Computed values

When the gas-phase dissociative electron attachment e⁻ + Hf(NMe2)3(NEtMe) → Hf(NMe2)3 + NEtMe⁻ is calculated with B2GP-PLYP-D3(BJ)//ωB97X-D3(BJ) (remark: not checked against measurements), the thermochemical threshold at 0 K is 3.64 eV.
We ran CCSD(T)//ωB97X-D3(BJ) on the gas-phase ion-pair formation e⁻ + SiMe(OMe)2 → SiMe(OMe)⁺ + OCH3⁻ + e⁻ (remark: not checked against measurements) and found that its thermochemical threshold at 0 K is 9.78 eV.
When the gas-phase dissociative ionization e⁻ + MoCl4(NMe2) → MoCl4 + NMe2⁺ + 2 e⁻ is calculated with PBE0-D3(BJ)//ωB97X-D3(BJ) (remark: not checked against measurements; a ground state's spin is unsure; the ion is taken intact, though it has a lower isomer), the thermochemical threshold at 0 K is 10.40 eV.
We ran PBE0-D3(BJ)//ωB97X-D3(BJ) on the gas-phase dissociative electron attachment e⁻ + SnMe3(vinyl) → SnMe2(vinyl) + CH3⁻ (remark: not checked against measurements) and found that its thermochemical threshold at 0 K is 2.93 eV.
We ran PBE0-D3(BJ)//ωB97X-D3(BJ) on the gas-phase dissociative ionization e⁻ + SnCl3(acac) → SnCl3⁺ + acac + 2 e⁻ (acac: acetylacetonato) (remark: not checked against measurements) and found that its thermochemical threshold at 0 K is 11.66 eV.
When F⁻ formation from gaseous InF2(OH) by electron-induced ion-pair dissociation, leaving InF(OH)⁺ is calculated with PBE0-D3(BJ)//ωB97X-D3(BJ) (remark: not checked against measurements), the thermochemical threshold at 0 K is 9.41 eV.
When gas-phase dissociative attachment (e + Sn(SiH3)2 → SiH3 + Sn(SiH3)⁻) is calculated with PBE0-D3(BJ)//ωB97X-D3(BJ) (remark: not checked against measurements), the thermochemical threshold at 0 K is 0.61 eV.
When the gas-phase dissociative ionization e⁻ + Si(NMe2)2(OEt) → Si(NMe2)2 + OEt⁺ (rearranged) + 2 e⁻ is calculated with r²SCAN-D4//ωB97X-D3(BJ) (remark: not checked against measurements), the thermochemical threshold at 0 K is 9.37 eV.
We ran B2GP-PLYP-D3(BJ)//ωB97X-D3(BJ) on the gas-phase dissociative ionization e⁻ + nBuOH → CH3CH2CH2CHOH + H⁺ + 2 e⁻ (parent molecule: 1-butanol) (remark: this method's mean absolute error is over its lab check's limit) and found that its thermochemical threshold at 0 K is 17.50 eV.
When the electron-attachment-induced cleavage of vapor-phase Nb(SiH3)Cl4 into neutral Nb(SiH3)Cl3 and the atomic chlorine anion is calculated with r²SCAN-D4//ωB97X-D3(BJ) (remark: not checked against measurements), the thermochemical threshold at 0 K is -0.08 eV.
We ran PBE0-D3(BJ)//ωB97X-D3(BJ) on the gas-phase ion-pair formation e⁻ + MoO2(Me-amd)2 → MoO(Me-amd)2⁺ + O⁻ + e⁻ (Me-amd: N,N'-dimethylacetamidinato) (remark: not checked against measurements) and found that its thermochemical threshold at 0 K is 9.06 eV.
We ran ωB97M-V//ωB97X-D3(BJ) on the gas-phase dissociative ionization e⁻ + AuMe(PH3) → AuMe + PH3⁺ + 2 e⁻ (remark: not checked against measurements) and found that its thermochemical threshold at 0 K is 11.29 eV.
We ran CCSD(T)//ωB97X-D3(BJ) on the gas-phase dissociative ionization e⁻ + SeH(OtBu) → Se(OtBu)⁺ + H + 2 e⁻ (remark: not checked against measurements) and found that its thermochemical threshold at 0 K is 11.19 eV.
We ran CCSD(T)//ωB97X-D3(BJ) on the gas-phase dissociative ionization e⁻ + MgHEt → MgEt⁺ + H + 2 e⁻ (remark: not checked against measurements) and found that its thermochemical threshold at 0 K is 9.34 eV.
We ran PBE0-D3(BJ)//ωB97X-D3(BJ) on dissociative electron attachment to gas-phase OsO2Cl2 yielding OsOCl2⁻ + O (remark: not checked against measurements) and found that its thermochemical threshold at 0 K is 2.30 eV.
We ran PBE0-D3(BJ)//ωB97X-D3(BJ) on O⁻ formation from gaseous HfOF by electron-induced ion-pair dissociation, leaving HfF⁺ (remark: not checked against measurements) and found that its thermochemical threshold at 0 K is 13.05 eV.